Calculated properties

r2SCAN+rVV10 run on monoclinic Au1 Br6 Pb2 in P21/c finished: net moment = 0.00 μB per atom
r2SCAN run on V3Co7 in C2/m finished: net moment = 0.33 μB per atom
r2SCAN run on cubic Ni3 Rh1 Se4 in P-43m finished: net moment = 0.00 μB per atom
r2SCAN+U run on orthorhombic Co1 Cs2 F6 Rb1 in Immm finished: net moment = 0.00 μB per atom
r2SCAN run on cubic strontium yttrium ruthenate (Sr2YRuO6) in Fm-3m finished: net moment = 0.00 μB per atom
r2SCAN run on monoclinic Li1 Ni1 Se3 U1 in P21/m finished: net moment = 0.18 μB per atom
r2SCAN+rVV10 run on rhombohedral C1 N3 Y8 in R-3m finished: net moment = 0.00 μB per atom
r2SCAN run on La8CoRhPt2 in P2/m finished: net moment = 0.00 μB per atom
r2SCAN+U run on Sr10Fe5WMo4O30 in P-1 finished: net moment = 0.00 μB per atom
r2SCAN+rVV10 run on monoclinic Mn2 Se4 Tl1 in P2/m finished: net moment = 1.00 μB per atom
r2SCAN+rVV10 run on orthorhombic Cu2 Rb2 Te4 V1 in C222 finished: net moment = 0.11 μB per atom
r2SCAN+rVV10 run on triclinic Mn1 P2 Rb1 Se7 in P1 finished: net moment = 0.36 μB per atom
r2SCAN run on Hf2Co3Ga4 in Fmmm finished: net moment = 0.00 μB per atom
r2SCAN+U+rVV10 run on rhombohedral Cl6 Mo1 Na2 in R-3 finished: net moment = 0.22 μB per atom
r2SCAN run on monoclinic Co2 Ni6 Rh1 in C2/m finished: net moment = 1.03 μB per atom
r2SCAN run on monoclinic Co1 Hf2 Sb1 in P21/m finished: net moment = 0.00 μB per atom
r2SCAN run on monoclinic Cu3 F6 K1 O8 P3 in C2/c finished: net moment = 0.14 μB per atom
r2SCAN run on tetragonal Cu1 Mn1 Ni2 in I-4m2 finished: net moment = 0.07 μB per atom
r2SCAN run on hexagonal As1 Ba1 Ni1 in P63/mmc finished: net moment = 0.06 μB per atom
r2SCAN run on monoclinic Cr2 Na3 Pu1 S6 in C2/m finished: net moment = 0.92 μB per atom
r2SCAN run on orthorhombic Fe1 Sn6 Y2 in Cmmm finished: net moment = 0.00 μB per atom
r2SCAN run on hexagonal C1 Mg1 Sc2 in P63/mmc finished: net moment = 0.00 μB per atom
r2SCAN run on tetragonal As2 Co1 Pd1 Sr1 in I-4m2 finished: net moment = 0.00 μB per atom
r2SCAN run on tetragonal La5 Sb1 Sn2 in I4/mcm finished: net moment = 0.47 μB per atom